Computed values

## LaCu4Zn (space group F-43m, #216)
r2SCAN meta-GGA results
imaginary part of the interband dielectric function at 3 eV: 14
imaginary part of the interband dielectric function at 5 eV: 8.2